DFT results

Q: What does GGA-PBEsol give for monoclinic CdBiO2Cl (space group P2_1/m)?
A: The lowest optical phonon frequency at Γ (imaginary shown as negative) is 62.52 cm-1, the average high-frequency dielectric constant is 4.890 and the isotropically averaged refractive index n(λ → ∞) is 2.211.

Task: estimate the HSE result for hexagonal ordered CaZnGe0.5Sn0.5 (space group P-6m2) (on the lattice of Sr2Zn2GeSn).
Answer: lowest optical phonon frequency at Γ (imaginary shown as negative) 51.23 cm-1